First-principles data

[r2SCAN+rVV10] SiH2I2 adsorbate on a fluorinated wurtzite-type ZnO(10-10) slab, 11.9 F atoms/nm², 0.75 intact molecules per nm² (remark: not checked against measurements; the surface is metastable, as it has a lower form; at best metastable, as a reacted form is lower in r2SCAN+rVV10): adsorption energy (negative if bound) = -0.68 eV
[HSE06-D3//r2SCAN+rVV10] ZnMe2 adsorbed on Si(100)-(2×1), with one OH and one H on each dimer, and every OH on the same side of the row, 0.85 intact molecules per nm² (remark: not checked against measurements): adsorption energy (negative if bound) = -0.57 eV
[r2SCAN+rVV10] Hf(MeCp)2Me(OMe) adsorbed on TiN(111), with a full layer of NH in the places of the next N, coverage 0.68 per nm², intact (remark: not checked against measurements; an idealized termination): adsorption energy (negative if bound) = -0.87 eV
[r2SCAN+rVV10] SiMe3(NMe2) adsorbed on amorphous Al2O3 with 7.2 F per nm², 0.90 intact molecules per nm² (remark: not checked against measurements; one small patch, and a learned potential made the glass; the surface is metastable, as it has a lower form; a bond of the surface opens): adsorption energy (negative if bound) = -1.91 eV
[optB88-vdW//rev-vdW-DF2] iPr-dad adsorbed on Co/Si-terminated CoSi(100), iPr-dad: 1,4-diisopropyl-1,4-diazabutadiene (remark: the same calculation in rev-vdW-DF2 missed its lab check): adsorption energy (negative if bound) = -2.74 eV, formation energy (against CH4(g), NH3(g) and H2(g)) = 5.44 eV
[RPBE//rev-vdW-DF2] Hhfac adsorbed on Rh(211), Hhfac: hexafluoroacetylacetone (enol) (remark: the same calculation in rev-vdW-DF2 missed its lab check): adsorption energy (negative if bound) = -0.41 eV, formation energy (against H2O(g), CH4(g), HF(g) and H2(g)) = 10.92 eV
[r2SCAN+rVV10] HfCl4 adsorbed on bare Cu(111), coverage 1.14 per nm², intact (remark: this method missed its lab check): adsorption energy (negative if bound) = -1.23 eV
[rev-vdW-DF2] Mo(CO)6 on CO/Mo(110) at a precoverage of 9.1 CO/nm², 1.75 nm² of surface per periodic cell (remark: this method missed its lab check on clean surfaces): adsorption energy (negative if bound) = -2.56 eV, change in adsorption energy from the clean surface (positive if weaker) = 2.12 eV